Cu substituting for Ru at the Σ3 (111)[1-10] symmetric tilt grain boundary in CsCl-type RuAl, 3.24 solute atoms per nm²
functional: LAK + Landauer transport
remark: the same calculation in r2SCAN missed its lab check on pure metals' clean boundaries; the solute hardly binds there; the solute's site lies off the boundary plane; the functionals differ widely on the added resistance; may not be converged
specific resistance added to the clean boundary's: 0.25 fΩ m²
specific resistance: 1.78 fΩ m²
mean electron reflection probability: 71.2 %
Landauer conductance per area: 0.4004 ×10¹⁵ S/m²

Ga-V co-doped m-Hf<sub>0.5</sub>Zr<sub>0.5</sub>O<sub>2</sub> (P21/c), 9.38 cat% Ga and 9.38 cat% V, stress-free, one quasi-random Hf13Zr13Ga3V3O64 cell
functional: r²SCAN+rVV10
remark: not checked against measurements
shortest edge of the pseudocubic cell: 5.080 Å
middle edge of the pseudocubic cell: 5.082 Å
longest edge of the pseudocubic cell: 5.344 Å

CH<sub>3</sub>CH(a) → CH<sub>2</sub>CH(a) + H(a) on the Ru(10-11) facet
functional: harmonic transition-state theory on RPBE//rev-vdW-DF2
log10 of the forward rate constant in s⁻¹ (200 °C): 7.8
log10 of the forward rate constant in s⁻¹ (300 °C): 8.6
log10 of the forward rate constant in s⁻¹ (400 °C): 9.2
log10 of the backward rate constant in s⁻¹ (300 °C, per site at unit coverages): 7.8

elemental rhodium in Fm-3m, freestanding [100]-oriented nanowire, 0.83 nm in diameter,, 15 atoms per repeat, 300 K, current along the wire
functional: r2SCAN
remark: not checked against measurements; magnetic here, unlike the bulk, perhaps spuriously; functionals differ widely on its moments; a lower magnetic state may have been missed
ballistic conductance (Fermi level shifted by -0.2 eV): 7.21 G₀
ballistic conductance (Fermi level shifted by -0.1 eV): 6.08 G₀
ballistic conductance (Fermi level shifted by +0.1 eV): 7.80 G₀
ballistic conductance (Fermi level shifted by +0.2 eV): 6.60 G₀

Si<sub>0.5</sub>Ge<sub>0.5</sub>(100)-2×1 capped with one H per dimer atom, etch step (*Ge)GeH3 + H(g) → *Ge• + GeH4(g) (H• breaking the last Ge-Ge back bond; once the site has reacted with 2 H2), 1.22 nm² cell
functional: r²SCAN+rVV10
remark: not checked against measurements; one random arrangement of the alloy
reaction energy (from the separated reactants to the separated products): -1.42 eV

a-SiO<sub>2</sub> slab with 4.1 surface OH per nm², reaction [C2H3O2]* + HfCp2Me2 → Me* + [C2H3O2]Hf(C5H5)2Me (HfCp2Me2 = bis(cyclopentadienyl)dimethylhafnium) at a full inhibitor layer of acetic acid (bound by AcOH + OH* → C2H3O2* + H2O; 3.4 per nm²), 1.45 nm² cell, gas at 10 Pa
functional: transition-state theory on optB88-vdW//r²SCAN+rVV10
remark: not checked against measurements; one patch of a glass that a learned potential made; the separated products may be too high; the slab has a lower form; with estimated vibrations
Arrhenius activation energy of desorption of the gaseous product (250 °C): 0.96 eV
log10 of the rate constant of desorption of the gaseous product in s⁻¹ (250 °C): 9.7

monoclinic HfO2 in P21/c, interstitial Mo, net spin 1 μB at charge +1 and 0 μB at charge 0
functional: r2SCAN
remark: the spin is unsure; such values missed their lab check
relaxation energy (charge +1, from the geometry of charge 0): 0.81 eV
Huang Rhys factor (charge +1, from the geometry of charge 0): 24
effective phonon energy (charge +1, along the +1/0 configuration coordinate): 26 meV
relaxation energy (charge 0, from the geometry of charge +1): 0.75 eV
Huang Rhys factor (charge 0, from the geometry of charge +1): 22
effective phonon energy (charge 0, along the +1/0 configuration coordinate): 25 meV

a Si dangling bond (backed by three C) with added H near the interface of Al2O3 on 4H-SiC(0001), 0.9 Å into the 4H-SiC from interface 1, the Si face, (0001), of 4H-SiC against Al2O3
functional: r2SCAN
remark: one site in one model; a lower structure may be missing; the same calculation in HSE06 missed its lab check
passivation reaction energy (negative if exothermic) exchanging atoms with H2 molecules (Fermi level at mid-gap of 4H-SiC): -1.43 eV

bare Cu(111), reaction [C5H4N]* + HfCp(NMe2)3 → NMe2* + [C5H4N]Hf(C5H5)(NMe2)2* (HfCp(NMe2)3 = (cyclopentadienyl)tris(dimethylamido)hafnium) at a full inhibitor layer of pyridine (bound by pyridine → C5H4N* + ½ H2; 4.7 per nm²), 1.48 nm² cell
functional: optB88-vdW//r²SCAN+rVV10
remark: not checked against measurements; from a constrained structure, not a true saddle
transition-state energy (relative to the separated reactants): 4.59 eV
activation barrier (from the adsorbed state): 5.41 eV

amorphous HfSiO<sub>4</sub> network, one H2O molecule, at one cell's lowest site, centred 2.44 Å from the nearest atom of the undisturbed glass, closest contact H to O 1.57 Å
functional: rev-vdW-DF2 on r²SCAN+rVV10 geometries
remark: not checked against measurements; a learned potential made the glass; bonds of the glass change; for the intact gas, which may also react with the glass
solution energy (from the free gas, negative if bound): -1.25 eV

Cu diffusion along the Σ3(112)[1-10] symmetric tilt GB in fcc Al
functional: r2SCAN
remark: this method missed its lab check; may depend on the cell's width
activation energy in the easiest direction minus the bulk's: -0.58 eV
activation energy in the easiest direction minus the bulk's, plus the segregation energy: -0.81 eV

gas-phase reaction GeMe3(NMe2) → GeMe2(NMe2) + Me
functional: CCSD(T)//PBE0-D3(BJ)
bond dissociation enthalpy at 298 K: 325.8 kJ/mol

wolfram in Im-3m, under a constant hydrostatic pressure of 8 GPa, in shear on (112) along [-1-11], other stresses relaxed, stress and strain counted from the hydrostatic state
functional: r2SCAN
volume change (at 19.2% shear strain): 1.2 %
volume change (at 21% shear strain): 1.3 %

isolated neutral Mg–Bi diatomic system, lowest electronic state found, relative to the separate atoms
functional: scalar-relativistic MP2
remark: not checked against measurements; lacks spin-orbit coupling, which matters here
interaction energy (1 Å apart): 132.0 eV
interaction energy (1.1 Å apart): 85.93 eV
interaction energy (1.2 Å apart): 57.31 eV
interaction energy (1.3 Å apart): 39.11 eV
interaction energy (1.4 Å apart): 27.20 eV
interaction energy (1.5 Å apart): 19.06 eV

interstitial H atom near the interface of a Si<sub>3</sub>N<sub>4</sub> layer on Si(001), 0.2 Å into the Si from interface 2, bonded to 1 N at charge +1, bonded to 1 Si at charge -1, Fermi level at the VBM of Si, against H2 molecules
functional: HISS
remark: one site in one model; includes a wider rearrangement of the stack; not checked against measurements
formation energy (charge 0): 1.97 eV
formation energy (charge -1): 2.15 eV

amorphous oxide with a metal composition of In:Ga:Zn = 1:3:6, O atom (neighbours Ga at 1.85 Å (which has 4 O), Ga at 1.96 Å (4 O), Zn at 2.05 Å (4 O), Zn at 2.13 Å (5 O)), defect-free, quenched sample 1, 1 eV broadening, energy scale calibrated to ZnO's measured peak
functional: r²SCAN with half a core hole
remark: not checked against measurements; a learned potential made the glass
peak cross-section of the O K-edge absorption (1st of 2 peaks): 1.39 Mb
peak cross-section of the O K-edge absorption (2nd of 2 peaks): 1.24 Mb

the gas-phase dissociation BCl(OEt)⁺ → BCl⁺ + OEt
functional: ωB97M-V//ωB97X-D3(BJ)
remark: not checked against measurements; a structure keeps a stray imaginary mode
dissociation energy at 0 K: 7.66 eV

gas-phase reaction Al(vinyl)3 → Al(vinyl)2 + vinyl
functional: ωB97M-V//PBE0-D3(BJ)
remark: not checked against measurements
bond dissociation enthalpy at 298 K: 397.2 kJ/mol
Gibbs energy of reaction at 298 K and 1 bar: 344 kJ/mol
Gibbs energy of reaction at 500 K and 1 bar: 306 kJ/mol
Gibbs energy of reaction at 700 K and 1 bar: 269 kJ/mol

isolated neutral Be–Ti diatomic system, lowest electronic state found, spin-unrestricted
functional: scalar-relativistic ωB97M-V
remark: unlike r2SCAN's
net number of unpaired spins (0.2 Å apart): 0.00
net number of unpaired spins (0.25 Å apart): 0.00
net number of unpaired spins (1.5 Å apart): 0.00

freestanding (010)-oriented monoclinic Hf<sub>0.5</sub>Zr<sub>0.5</sub>O<sub>2</sub> (P21/c) thin film with a thickness of 3 cation layers, Hf and Zr in alternate planes, bare
functional: r²SCAN+rVV10
remark: not checked against measurements; it may have no barrier to the lower form; only metastable
mean bond length of O bound to 2 cations (at the face with the lower vacuum level): 1.97 Å
mean Bader charge of O bound to 2 cations (at the face with the lower vacuum level): -1.23 e
mean bond length of O bound to 3 cations (at the face with the lower vacuum level): 2.12 Å
mean Bader charge of O bound to 3 cations (at the face with the lower vacuum level): -1.34 e

β1-trinickel silicide
functional: r2SCAN
lattice constant a: 3.4641 Å
experimental value: a = 3.5 Å (L1_2)

V_N near the Al<sub>2</sub>O<sub>3</sub>/GaN(0001) interface, 6.2 Å into the GaN from interface 2, the N face, (000-1), of GaN against Al2O3, at a site bonded to 4 Ga
functional: r2SCAN
remark: one site in one model; shallow levels aren't counted
stable charge with the Fermi level at the VBM of GaN: 1 e
stable charge with the Fermi level at the CBM of GaN: 0.00 e

low-density a-InGaZnO<sub>4</sub> (ρ = 4.75 g/cm³), O atom (bonded to 2 In and 2 Zn; 3.68 Å from the defect) at an O vacancy holding one H (charge +1; as H on metal; the missing O was bonded to 2 In, 1 Ga and 1 Zn; nearest metals Zn at 2.1 Å, Ga at 2.2 Å, In at 2.6 Å, In at 2.7 Å and Ga at 3.3 Å)
functional: r2SCAN
remark: such values missed their lab check; a learned potential made the glass
quadrupole coupling C_Q of ¹⁷O: 2.39 MHz
field-gradient asymmetry η: 0.56

isolated neutral Fe–Nb diatomic system, lowest electronic state found, relative to the separate atoms
functional: scalar-relativistic PBE0
remark: not checked against measurements
interaction energy (0.25 Å apart): 10824.0 eV
interaction energy (0.3 Å apart): 7071.4 eV
interaction energy (0.35 Å apart): 4708.8 eV
interaction energy (0.4 Å apart): 3279.0 eV
interaction energy (0.45 Å apart): 2347.5 eV
interaction energy (0.5 Å apart): 1712.4 eV